{"compound": "rhombohedral PtN₂O₂", "space_group": "#166", "system": "under biaxial strain of +4.5% in the (0001) plane", "method": "DFT (LDA)", "remark": "doubtful: it relaxed to a cell whose proportions differ from the given one's by over 8%", "strain energy [meV/atom]": 40.02, "average in-plane stress (tensile positive) [GPa]": 11.22}
{"compound": "Zr₂InN MAX phase", "system": "under biaxial strain of -1.5% in the (0001) plane", "method": "PET-OMat-S (machine-learned potential)", "strain energy [meV/atom]": 6.185, "average in-plane stress (tensile positive) [GPa]": -3.817}